Simulation summary

Task: estimate the HSE06 ΔSCF on r²SCAN geometries result for a complex of fluorine incorporated on the oxygen sublattice and lutetium incorporated on the hafnium sublattice in m-HfO2 (charge 0, on the O site with 3 Hf at 2.04 to 2.14 Å, atom: Lu with 6 O at 2.13 to 2.31 Å and 1 F at 2.22 Å, part of the defect) (remark: such values missed their lab check, which had only other elements).
Answer: core-level Lu 4d binding-energy shift (relative to Lu on Hf's site at charge -1) 0.56 eV